| Crystal | Case | Method | Remark | Segregation energy ΔE<sub>seg</sub> from a bulk Mo substitutional site (negative if bound) [eV] |
|---|---|---|---|---|
| Zn at the [1-10] Σ11 (332) symmetric tilt grain boundary in bcc Mo | one Mo atom replaced by solute per 0.93 nm² of GB, 1.9 Å from the boundary plane | r2SCAN | this method missed its lab check | -0.42 |